orthorhombic Pb3ZrTi2O9 in Cmm2, +3.6% uniaxial strain along [010], other dimensions held / MACE-MPA-0 (machine-learned potential) / strain energy 11.45 meV/atom / uniaxial stress (tension positive) 6.636 GPa
CdZnS2 in Pm, +1.5% biaxial strain in the (001) plane / Stillinger-Weber (force field) / strain energy 4.326 meV/atom / average in-plane stress (tensile positive) 2.046 GPa
orthorhombic Ca3ZnF8 in Cmmm, -2.4% biaxial strain in the (100) plane / MACE-MPA-0 (machine-learned potential) / strain energy 9.474 meV/atom / average in-plane stress (tensile positive) -4.311 GPa
trigonal Zr2SeTe3 in P3m1, +0.5% biaxial strain in the (0001) plane / DFT (LDA) / strain energy 0.548 meV/atom / average in-plane stress (tensile positive) 0.608 GPa
tetragonal MnFePd6 in P4/mmm, -1.5% biaxial strain in the (001) plane / PET-OMat-S (machine-learned potential) / strain energy 3.707 meV/atom / average in-plane stress (tensile positive) -2.767 GPa
CaSrTi2O6 in Amm2, -2% biaxial strain in the (001) plane / DFT-r2SCAN (remark: doubtful) / strain energy 11.43 meV/atom
monoclinic SnGeO4 in P2_1/c, +0.5% biaxial strain in the (001) plane / PET-OMat-S (machine-learned potential) / strain energy 0.501 meV/atom / average in-plane stress (tensile positive) 1.431 GPa
hexagonal gallium mononitride, -1.5% biaxial strain in the (0001) plane / PET-OMat-S+D3(BJ) (machine-learned potential) / strain energy 6.861 meV/atom / average in-plane stress (tensile positive) -6.551 GPa
tetragonal AgInTe2 (silver indium ditelluride) in P-4m2, +2.4% shear strain between [001] and [110] / SevenNet-l3i5 (machine-learned potential) / strain energy 0.901 meV/atom / tangential stress 0.344 GPa
trigonal tellurium in P3_121, -1% biaxial strain in the (0001) plane / PBEsol+D3(BJ) / strain energy 0.983 meV/atom / average in-plane stress (tensile positive) -0.508 GPa
monoclinic Ta2O5 (ditantalum pentoxide) in C2/m, -1.6% uniaxial strain along [010] / DFT-PBEsol / strain energy 0.724 meV/atom / uniaxial stress (tension positive) -1.040 GPa
orthorhombic NiCo3Si8 in Cmmm, +1.6% biaxial strain in the (010) plane / CHGNet 0.3.0 (machine-learned potential) / strain energy 1.527 meV/atom / average in-plane stress (tensile positive) 1.394 GPa
Ti3Sn in Cmcm, -1% biaxial strain in the (010) plane / MACE-MPA-0 (machine-learned potential) / strain energy 1.325 meV/atom / average in-plane stress (tensile positive) -1.261 GPa
tetragonal Li4PbSe2I2 in P4/mmm, +2.4% uniaxial strain along [100] / DFT-PBE / strain energy 1.503 meV/atom / uniaxial stress (tension positive) 0.750 GPa
monoclinic MgZnSi2N4 in P2_1, +0.8% uniaxial strain along [100] / DFT-PBEsol / strain energy 0.551 meV/atom / uniaxial stress (tension positive) 2.214 GPa
cubic PtAg3 in Pm-3m, +2.25% biaxial strain in the (001) plane / SevenNet-l3i5 (machine-learned potential) / strain energy 5.447 meV/atom / average in-plane stress (tensile positive) 2.040 GPa
cubic Na4BrCl3 in Pm-3m, +3% biaxial strain in the (001) plane / PET-MAD-S 1.6 (machine-learned potential) / strain energy 7.193 meV/atom / average in-plane stress (tensile positive) 1.518 GPa
monoclinic In3Ga4AlAs8 in Pm, +2% biaxial strain in the (001) plane / PET-OMat-S (machine-learned potential) / strain energy 6.966 meV/atom / average in-plane stress (tensile positive) 2.137 GPa
trigonal AgAlS2 (silver thioaluminate) in P3m1, +1% uniaxial strain along [1-100] / AM05 / strain energy 0.549 meV/atom / uniaxial stress (tension positive) 1.014 GPa
trigonal Sr3Zr2NbO9 in P-3m1, +1.5% uniaxial strain along [11-20] / PET-OMat-S (machine-learned potential) / strain energy 1.534 meV/atom / uniaxial stress (tension positive) 2.633 GPa
monoclinic CoNiGeSi in Pm, +1% uniaxial strain along [001] / MACE-MPA-0 (machine-learned potential) / strain energy 0.378 meV/atom / uniaxial stress (tension positive) 0.982 GPa
hexagonal SiO2 (silicon(IV) oxide) in P6_222, +2% biaxial strain in the (11-20) plane / r2SCAN+D4 / strain energy 7.057 meV/atom / average in-plane stress (tensile positive) 4.404 GPa
Hf4N3 in I4/mmm, +1.5% uniaxial strain along [001] / PET-OMat-S (machine-learned potential) / strain energy 2.963 meV/atom / uniaxial stress (tension positive) 4.783 GPa
baddeleyite-type NbNO in P21/c, -3% uniaxial strain along [001] / DFT-PBE / strain energy 11.58 meV/atom / uniaxial stress (tension positive) -10.97 GPa